1. pristine Pt(111), surface Pt atom (bonded to 9 Pt, and to O of the adsorbate; level with the adsorbate-free surface's top heavy atom) beside intact adsorbed MeOH, coverage 0.94 × 10¹⁴ cm⁻²: r²SCAN ΔSCF on r²SCAN+rVV10 geometries Pt 4f7/2 BE (vs. EF, one-point calibration to experiment) 70.98 eV, Pt 4f7/2 binding energy shift relative to the substrate peak -0.08 eV, Pt 4f7/2 core-level shift excluding final-state screening, relative to the same line of the substrate -0.05 eV, final-state relaxation term in BE(Pt 4f7/2) − BE(substrate Pt 4f7/2) -0.03 eV